crystal & symmetry & theory & result \\
\hline
Ac1 F6 K2 Rb1 & C2/m & DFT (r2SCAN) & hole effective mass along a* 8.6 m_e; hole mass parallel to the c-axis 49 m_e \\
KNaBeF4 & P21/m & DFT (r2SCAN) & effective hole mass parallel to b 3.0 m_e; m$_h$* (∥ a) 5.1 m_e \\
Ca$_2$AcBiO$_6$ & R3, No. 146 & DFT (r2SCAN) & hole eff. mass (ab plane) 3.5 m_e; hole mass parallel to the c-axis 5.0 m_e \\
C$_{13}$H$_6$F$_5$NO$_2$ & P$\bar{1}$, No. 2 & r2SCAN+rVV10 & hole effective mass along a direction 9° from [110] 7.5 m_e; hole effective mass along a direction 23° from [101] 21 m_e; hole effective mass along a direction 24° from [10$\bar{1}$] 37 m_e \\
Tl$_3$Nd$_2$NpS$_6$ & C2/m, No. 12 & r2SCAN+rVV10 & effective hole mass parallel to b 3.4 m_e; m* of holes at 4° from the a-axis 6.7 m_e \\
piemontite (Ca$_2$MnAl$_2$Si$_3$O$_{12}$(OH)) & - & r2SCAN+U & hole effective mass m$_h$* at 14° from the (001) normal 20 m_e \\
TaP$_4$S$_5$Cl$_5$ & P$\bar{1}$, No. 2 & r2SCAN+rVV10 & hole effective mass m$_h$* at 18° from the (001) normal 1.6 m_e; hole effective mass at 12° from the b axis 5.9 m_e \\
CuFeAsO6 & C2/c & r2SCAN+U & hole effective mass along a direction 10° from [10$\bar{1}$] 1.7 m_e; effective hole mass parallel to b 2.0 m_e; hole effective mass along a direction 23° from [101] 6.1 m_e \\
strontium hydride fluoride (SrHF) & Pnma, No. 62 & DFT (r2SCAN) & m$_h$* (∥ a) 2.9 m_e; hole mass parallel to the c-axis 2.9 m_e; effective hole mass parallel to b 5.6 m_e \\
ZrNb$_3$O$_6$ & R$\bar{3}$, No. 148 & DFT (r2SCAN) & hole eff. mass (ab plane) 2.1 m_e; hole mass parallel to the c-axis 5.0 m_e \\
C16H19ClFN & P-1 & r2SCAN+rVV10 & m$_h$* (∥ a) 1.6 m_e; hole effective mass along a direction 10° from [01$\bar{1}$] 40 m_e; hole effective mass along a direction 22° from [011] 50 m_e \\
RaTa$_2$O$_6$ & Pbam, No. 55 & DFT (r2SCAN) & hole mass parallel to the c-axis 1.0 m_e; effective hole mass parallel to b 4.3 m_e; m$_h$* (∥ a) 7.8 m_e \\
Cs$_2$KBO$_3$ & C2, No. 5 & DFT (r2SCAN) & m* of holes at 4° from the c-axis 15 m_e; effective hole mass parallel to b 27 m_e; effective hole mass along a direction tilted 4° from the normal to the b–c plane 30 m_e \\
C11H18Cl3N2NbO2 & P-1 & r2SCAN+rVV10 & effective hole mass parallel to b 3.6 m_e \\
Na$_2$GeSe$_3$ & P2$_1$/c, No. 14 & r2SCAN+rVV10 & m* of holes at 3° from the c-axis 0.38 m_e; effective hole mass parallel to b 1.2 m_e; effective hole mass along a direction tilted 3° from the normal to the b–c plane 3.5 m_e \\
SrAg$_2$GeSe$_2$S$_2$ & C2, No. 5 & DFT (r2SCAN) & effective hole mass along a direction tilted 10° from the normal to the b–c plane 0.84 m_e; hole mass transverse to that direction 0.33 m_e \\
LiY$_3$GeS$_7$ & P6$_3$, No. 173 & DFT (r2SCAN) & hole eff. mass (ab plane) 1.5 m_e; hole mass parallel to the c-axis 5.1 m_e \\
K$_4$W$_2$OCl$_{10}$ & I4/mmm, No. 139 & r2SCAN+U+rVV10 & hole eff. mass (ab plane) 3.8 m_e; hole mass parallel to the c-axis 0.64 m_e \\
RbPb$_2$LaCl$_8$ & Pmmm, No. 47 & r2SCAN+rVV10 & effective hole mass parallel to b 1.5 m_e; m$_h$* (∥ a) 1.7 m_e; hole mass parallel to the c-axis 2.3 m_e \\
C12H13BrO2 & C2 & r2SCAN+rVV10 & m* of holes at 2° from the c-axis 44 m_e; effective hole mass parallel to b 46 m_e \\
Zn$_2$GaV$_3$O$_{11}$ & P$\bar{1}$, No. 2 & DFT (r2SCAN) & hole effective mass along a direction 15° from [11$\bar{1}$] 5.8 m_e; hole effective mass along a direction 10° from [1$\bar{1}$0] 12 m_e; hole effective mass along a direction 24° from [111] 33 m_e \\
ThV$_2$O$_7$·2H$_2$O & P$\bar{1}$, No. 2 & DFT (r2SCAN) & hole effective mass along a direction 15° from [110] 2.8 m_e; hole effective mass along a direction 17° from [1$\bar{1}$0] 5.6 m_e; hole effective mass m$_h$* at 13° from the (001) normal 7.2 m_e \\
MgI2·2H2O & C2/m & r2SCAN+rVV10 & m* of holes at 10° from the c-axis 0.65 m_e; effective hole mass along a direction tilted 10° from the normal to the b–c plane 1.3 m_e; effective hole mass parallel to b 24 m_e \\
CsK$_3$Zn$_2$Sn$_2$ & Pm, No. 6 & DFT (r2SCAN) & m* of holes at 11° from the c-axis 0.97 m_e; effective hole mass parallel to b 2.2 m_e; effective hole mass along a direction tilted 11° from the normal to the b–c plane 3.8 m_e \\
Cs$_2$CuPdO$_4$ & Amm2, No. 38 & DFT (r2SCAN) & m$_h$* (∥ a) 16 m_e; effective hole mass parallel to b 20 m_e; hole mass parallel to the c-axis 25 m_e \\
PdCrBr$_6$ & C2/m, No. 12 & r2SCAN+U+rVV10 & hole effective mass along a direction 3° from [10$\bar{1}$] 0.64 m_e; hole effective mass along a direction 6° from [101] 3.4 m_e; effective hole mass parallel to b 5.1 m_e \\
LiAcHf$_2$N$_4$ & Cmcm, No. 63 & DFT (r2SCAN) & hole mass parallel to the c-axis 0.47 m_e; m$_h$* (∥ a) 1.7 m_e; effective hole mass parallel to b 5.3 m_e \\
Rb$_2$CdPuSe$_4$ & P2/m, No. 10 & r2SCAN+rVV10 & hole effective mass along a* 1.6 m_e; effective hole mass parallel to b 2.5 m_e; hole mass parallel to the c-axis 5.2 m_e \\
Ag$_2$MnGeS$_4$ & I$\bar{4}$2m, No. 121 & DFT (r2SCAN) & hole eff. mass (ab plane) 2.1 m_e; hole mass parallel to the c-axis 2.0 m_e \\
CsCaTiBr$_6$ & C2, No. 5 & r2SCAN+U+rVV10 & m* of holes at 9° from the a-axis 5.2 m_e; effective hole mass parallel to b 11 m_e; hole effective mass m$_h$* at 9° from the (001) normal 18 m_e \\
Na$_2$CdPdCl$_6$ & P1, No. 1 & r2SCAN+rVV10 & hole effective mass m$_h$* at 17° from the (001) normal 1.5 m_e; hole effective mass along a direction 7° from [111] 5.2 m_e; hole effective mass along a direction 10° from [1$\bar{1}$0] 7.1 m_e \\
PbZnF$_6$ & R$\bar{3}$, No. 148 & DFT (r2SCAN) & hole eff. mass (ab plane) 3.0 m_e; hole mass parallel to the c-axis 2.0 m_e \\